[DD-r2SCAN] monoclinic ZnGaInO4 (P2/m, No. 10), missing Ga atom (VGa), cation-ordered structure, total magnetic moment 1 μB for q = 0 and 0 μB for q = -1 (remark: one charge is never the lowest (negative U); the same atoms are lower as another defect): acceptor ionization energy (0/-1) = 2.45 eV, transition level ε(0/-1) measured down from the CBM = 1.63 eV
[r2SCAN+rVV10] α-quartz SiO2(0001) surface with 9.7 geminal OH groups per nm², etch step (*O)2SiF2 + PF3(g) → (*O)SiF3 + *OPF2 (PF3 breaking the Si-O back bond), 1.44 nm² slab model (remark: this method missed its lab check on barriers): reaction barrier measured from the adsorbed initial state = 3.00 eV, E(TS) − E(separated reactants) = 2.72 eV, reverse activation energy = 1.21 eV, overall barrier height (largest energy of any state relative to any preceding state) = 3.00 eV
[r2SCAN+rVV10//rev-vdW-DF2] bond cleavage in HCOOH* yielding CHOH* and O* on the (0001) facet of Ru after preadsorption of 1.3 C5H4Et per nm², lateral cell area: 1.59 nm² (remark: the same calculation in rev-vdW-DF2 missed its lab check on clean surfaces' barriers): activation barrier relative to the adsorbed reactant = 0.55 eV
[rev-vdW-DF2//r2SCAN+rVV10] Mo(110) with 0.9 F per nm² on its terrace, etch step *MoF + *F → MoF2(g) (the Mo is an adatom, and takes F from the terrace), 1.12 nm² cell (remark: not checked against measurements; the open-shell product is less sure): energy of reaction with the products at infinite separation = 5.16 eV, E_des of the gaseous product = 4.79 eV, ΔE_des of the volatile product from its most stable adsorbed configuration located = 5.48 eV
[PBEsol on r2SCAN geometries] substitutional Ru on the W site in amorphous W39Si23N38, averaged over sites (remark: not checked against measurements; a learned potential made the glass; sites were chosen for an easy hop of the host's atom): migration barrier into a neighboring W vacancy = 1.18 eV
[r2SCAN-D4//PBE0-D3(BJ)] gas-phase reaction MoO2HI → MoO2 + HI (remark: not checked against measurements; the saddle lies below the separated products; the products need a change of spin): ΔH‡_298K for a single step = 256.3 kJ mol⁻¹
[PBEsol ΔSCF on r2SCAN+rVV10 geometries] Si(100)-(2×1), with one H on each dimer atom, C atom (in C4H12NSi; bonded to 2 H, N and C; one of 2 alike) of the adsorbed product of the step Si-H* + SiH2(NEt2)2 → Si-SiH2(NEt2)* + HNEt2, coverage 0.85 per nm² (remark: its lab check passed, but had no case like this; the product may have lower forms): binding energy Eb of the carbon 1s level with respect to the vacuum level of the surface without adsorbates (calibrated to one measured line) = 290.52 eV
[r2SCAN on HSE06 geometries] beta-Si3N4 (P63/m), Si on N's site next to a vacancy of N, charge -3, spin 1/2, on the N site with 3 Si at a mean 1.74 Å and the N site with 3 Si at a mean 1.74 Å, about C1 symmetry, nucleus: N with 3 Si at 1.71 to 1.86 Å, 1.86 Å from the atom with the most spin (remark: in a test radical the isotropic part was over 25% off the all-electron value): isotropic ¹⁴N hfcc = 53.6 MHz, nitrogen-14 anisotropic hyperfine parameter (A∥ − a)/2 = 2.49 MHz
[r2SCAN-D4//ωB97X-D3(BJ)] gas-phase dissociative ionization e⁻ + Li(Me-amd) → Li + Me-amd⁺ (rearranged) + 2 e⁻, Me-amd: N,N'-dimethylacetamidinato (remark: not checked against measurements): 0 K thermochemical threshold energy = 11.79 eV
[B2GP-PLYP-D3(BJ)//ωB97X-D3(BJ)] reaction NbO(OH)2(g) + e⁻ → Nb(OH)2⁺(g) + O⁻(g) + e⁻ (remark: not checked against measurements): 0 K thermochemical threshold energy = 13.09 eV
[RPBE//rev-vdW-DF2] CH3O(ads) → HCHO(ads) + H(ads) on HfSi(210) (Si termination, b < c < a setting) (remark: not checked against measurements): reaction energy at infinite separation of the adsorbed species = 0.94 eV
[rev-vdW-DF2] Cl_Si in C54-TiSi2(131) (Si/Ti termination, site depth 4.6 Å), c > b > a cell setting (remark: this method missed its lab check on pure metals): incorporation energy of Cl in place of Si (Cl supplied by gaseous HCl minus ½ H2, displaced atom going to crystalline Si) = 1.55 eV
[HISS] V_O with added N near the a-Al2O3/a-InGaZnO4 interface, z = 1.4 Å into amorphous Al2O3, with z = 0 at interface 2 (remark: one site in one model; a nearby site is lower; a lower state of another sort isn't counted; a lower structure may be missing; includes a wider rearrangement of the stack; not checked against measurements): energy released on binding a free N atom, with the Fermi level at the valence-band maximum of amorphous InGaZnO4 = 2.96 eV
[PBE0-D3(BJ)] gas-phase reaction [Ga(OH)3]2 → 2 Ga(OH)3 (remark: not checked against measurements): dissociation enthalpy at 298 K = 173.2 kJ mol⁻¹, ΔS(298 K, 1 bar) for the reaction = 158 J/(mol K)
[r2SCAN+rVV10] La-doped wurtzite Al0.83Sc0.17N with La on 2.08% of cation sites, cell and ions relaxed to zero stress, single Al39Sc8LaN48 SQS cell: mean Born effective charge of N, ⊥ c = -2.68 e, mean BEC of N along c = -2.83 e
[DD-r2SCAN] monoclinic HfO2, Hf-site Re (ReHf), total magnetic moment 2 μB for q = +1 and 3 μB for q = 0 (remark: a lower electronic state was found; the host also self-traps holes; such values missed their lab check): FWHM at 0 K of the luminescence from hole capture by a centre of charge 0 = 0.47 eV
[r²SCAN] near-interfacial V_O defect containing 2 added F atoms, a-HfO2 on a-In2O3, z = 0.0 Å into amorphous HfO2, with z = 0 at interface 1 (remark: one site in one model; a lower structure may be missing; includes a wider rearrangement of the stack; not checked against measurements): interstitial-F binding energy (positive if bound) relative to 2 separate F_i 5.1 Å into amorphous HfO2, Fermi energy at the a-In2O3 VBM = 3.66 eV, binding energy, positive = bound, referenced to 2 separate F interstitial atoms 5.1 Å into the amorphous HfO2, at EF = E_mid(a-In2O3) = 3.66 eV, binding energy (positive if bound) relative to 2 separate atoms of interstitial F 5.1 Å into the amorphous HfO2, Fermi level at the CBM of amorphous In2O3 = 3.66 eV
[optB88-vdW//rev-vdW-DF2] dissociation of adsorbed Al(C2H5)3Cl into adsorbed Al(C2H5)3 and Cl on the Al/Ni-terminated NiAl(110) surface (remark: the same calculation in rev-vdW-DF2 missed its lab check; only an estimate, as no saddle converged): activation barrier relative to the adsorbed reactant = 0.44 eV
[GGA-PBEsol] RhSi (Pnma), randomly placed interstitial O atoms, 3.0 per 100 lattice sites (remark: many defects may have changed form on relaxing): N(EF) = 0.33 states/(eV atom)
[r2SCAN + T-matrix and Boltzmann transport] zinc-blende SiC, C-site Ge (GeC), neutral charge state, defect density 1×10²⁰ cm⁻³ (remark: this method missed its lab check; may not be converged in the phonon mesh): lattice thermal conductivity reduction at 300 K = 56 %, extra thermal resistivity at T = 300 K = 2.5 m K/kW
[r2SCAN+rVV10] initially clean α-Al2O3(0001) surface with 2.9 O atoms per nm² each replaced by 2 Br, A = 1.37 nm² per surface cell (remark: a rebuilt layer, which a real surface needn't reach; from a provisional projection): average Al-O back-bond ICOHP before surface modification (bonds that stay intact, surface Al that receives 1 added Br) = -6.18 eV, back-bond strength as mean ICOHP after modification, intact Al–O bonds of surface Al bonded to 1 added Br = -5.52 eV
[r²SCAN] zinc-blende CdS, S-site Cl (ClS): Bader charge on Cl for defect charge state q = +1 = -0.66 e
[PBE0-D3(BJ)//ωB97X-D3(BJ)] gas-phase dissociation GeMe(CF3) → GeMe + CF3 (remark: not checked against measurements): BDE(0 K) = 2.65 eV
[r2SCAN-D4//PBE0-D3(BJ)] gas-phase reaction InH3 + HF → InH2F + H2 (remark: not checked against measurements; the barrier from the reactants' complex may be much higher): enthalpy of activation, ΔH‡, at T = 298 K for a single step, with separated reactants as the zero of enthalpy = -11.1 kJ mol⁻¹
[ωB97M(2)//PBE0-D3(BJ)] gas-phase reaction HfCl4(thf) → HfCl4 + THF, thf: tetrahydrofuran (remark: not checked against measurements): bond dissociation enthalpy (BDE) at 298 K = 95.6 kJ mol⁻¹